First-principles data

Calculations on Zn6Te5O (No. 157) with PBEsol yield a transverse elastic wave velocity in the polycrystal of 2.037 km s⁻¹ and a Debye temperature from elastic constants of 234.0 K. Calculations on Hf3ZrGe4Sb4 (I4mm) with PET-OMAD-S (machine-learned potential) yield a transverse elastic wave velocity in the polycrystal of 2.732 km s⁻¹ and a Debye temperature from elastic constants of 329.8 K. With PBEsol, we obtain for RhAg5 (P4/mmm) a transverse elastic wave velocity in the polycrystal of 1.966 km s⁻¹ and a Debye temperature from elastic constants of 261.1 K. With PBEsol, we obtain for LaCuAs (No. 187) a transverse elastic wave velocity in the polycrystal of 2.894 km s⁻¹ and a Debye temperature from elastic constants of 346.9 K. With MACE-MPA-0 (machine-learned potential), we obtain for BeZn3Te2S2 (No. 5) a transverse elastic wave velocity in the polycrystal of 2.500 km s⁻¹ and a Debye temperature from elastic constants of 292.0 K. Calculations on SiAsN (No. 198) with PET-OMAD-S (machine-learned potential) yield a transverse elastic wave velocity in the polycrystal of 4.034 km s⁻¹ and a Debye temperature from elastic constants of 582.0 K. Calculations on ordered CrSn1.5Ge0.5 (No. 38) with PET-OMat-S (machine-learned potential) yield a transverse elastic wave velocity in the polycrystal of 2.547 km s⁻¹ and a Debye temperature from elastic constants of 325.6 K. With r2SCAN, we obtain for CsClI6 (No. 166) a transverse elastic wave velocity in the polycrystal of 0.892 km s⁻¹ and a Debye temperature from elastic constants of 81.99 K. With PBEsol, we obtain for Zn3STe2 (No. 36) a transverse elastic wave velocity in the polycrystal of 2.222 km s⁻¹ and a Debye temperature from elastic constants of 253.9 K. With PET-OMat-S (machine-learned potential), we obtain for V4FeW3 (No. 229) a transverse elastic wave velocity in the polycrystal of 2.611 km s⁻¹ and a Debye temperature from elastic constants of 361.9 K. Calculations on SrPdH4 (No. 71) with LDA yield a transverse elastic wave velocity in the polycrystal of 2.018 km s⁻¹ and a Debye temperature from elastic constants of 298.6 K. Calculations on BAlPSb (No. 160) with LDA yield a transverse elastic wave velocity in the polycrystal of 3.893 km s⁻¹ and a Debye temperature from elastic constants of 481.6 K. Calculations on SrZnPd4 (No. 65) with PBEsol yield a transverse elastic wave velocity in the polycrystal of 2.310 km s⁻¹ and a Debye temperature from elastic constants of 295.1 K. Calculations on Mg8Sr3Er (No. 115) with PET-OMat-S (machine-learned potential) yield a transverse elastic wave velocity in the polycrystal of 2.409 km s⁻¹ and a Debye temperature from elastic constants of 257.7 K. Calculations on LaY3PSbBi2 (No. 6) with PET-MAD-S 1.6 (machine-learned potential) yield a transverse elastic wave velocity in the polycrystal of 2.198 km s⁻¹ and a Debye temperature from elastic constants of 233.6 K. With PET-OMAD-S (machine-learned potential), we obtain for KNa2Au3C6 (No. 12) a transverse elastic wave velocity in the polycrystal of 2.033 km s⁻¹ and a Debye temperature from elastic constants of 249.3 K. Calculations on CdHg2ZnTe3S (Cm) with Stillinger-Weber (force field) yield a transverse elastic wave velocity in the polycrystal of 1.672 km s⁻¹ and a Debye temperature from elastic constants of 179.6 K. With SevenNet-0 (machine-learned potential), we obtain for ZnCd2Al2Se6 (No. 1) a transverse elastic wave velocity in the polycrystal of 1.823 km s⁻¹ and a Debye temperature from elastic constants of 200.7 K. Calculations on ordered AgAlS0.5TeSe0.5 (No. 5) with PBEsol yield a transverse elastic wave velocity in the polycrystal of 1.778 km s⁻¹ and a Debye temperature from elastic constants of 200.7 K. Calculations on LaAlSe2 (No. 31) with PBEsol yield a transverse elastic wave velocity in the polycrystal of 2.652 km s⁻¹ and a Debye temperature from elastic constants of 306.0 K. With EAM (force field), we obtain for Pd3Pt3Cu2 (Immm) a transverse elastic wave velocity in the polycrystal of 1.987 km s⁻¹ and a Debye temperature from elastic constants of 277.5 K. With PET-OMAD-S (machine-learned potential), we obtain for BeAg2IBr3 (Cm) a transverse elastic wave velocity in the polycrystal of 0.946 km s⁻¹ and a Debye temperature from elastic constants of 102.7 K. With PET-OMAD-S (machine-learned potential), we obtain for Mg2CdTeSe2 (No. 4) a transverse elastic wave velocity in the polycrystal of 1.720 km s⁻¹ and a Debye temperature from elastic constants of 187.9 K. With HSE06, we obtain for V2Co3Al (P4/mmm) a transverse elastic wave velocity in the polycrystal of 3.602 km s⁻¹ and a Debye temperature from elastic constants of 519.7 K. Calculations on ordered Ba0.75Sr0.25Si2 (No. 155) with PET-OMAD-S (machine-learned potential) yield a transverse elastic wave velocity in the polycrystal of 2.818 km s⁻¹ and a Debye temperature from elastic constants of 321.4 K. With PBEsol, we obtain for LaAlTa2O8 (No. 44) a transverse elastic wave velocity in the polycrystal of 2.569 km s⁻¹ and a Debye temperature from elastic constants of 365.8 K. With PBEsol, we obtain for Sc2N (R-3m) a transverse elastic wave velocity in the polycrystal of 3.637 km s⁻¹ and a Debye temperature from elastic constants of 483.1 K. With MACE-MPA-0 (machine-learned potential), we obtain for ordered BaCa4Zn0.5Cd0.5 (No. 139) a transverse elastic wave velocity in the polycrystal of 1.921 km s⁻¹ and a Debye temperature from elastic constants of 185.7 K. With PET-MAD-S 1.6 (machine-learned potential), we obtain for ordered TaPTe0.75Se0.25 (No. 5) a transverse elastic wave velocity in the polycrystal of 2.733 km s⁻¹ and a Debye temperature from elastic constants of 335.7 K. Calculations on TaNbMn (Ima2) with MACE-MPA-0 (machine-learned potential) yield a transverse elastic wave velocity in the polycrystal of 2.111 km s⁻¹ and a Debye temperature from elastic constants of 281.0 K. With PBEsol, we obtain for MgCdHgS3 (No. 8) a transverse elastic wave velocity in the polycrystal of 1.849 km s⁻¹ and a Debye temperature from elastic constants of 214.7 K. With PBEsol, we obtain for ReVB2 (No. 38) a transverse elastic wave velocity in the polycrystal of 4.320 km s⁻¹ and a Debye temperature from elastic constants of 677.9 K.